AlBr2I in P-1, at 6 GPa by PET-OMat-S+D3(BJ) (machine-learned potential) -> volume 25.9 Å³/atom
vanadium palladium nitride V2PdN in P6_3/mmc by r2SCAN meta-GGA -> volume 11.5 Å³/atom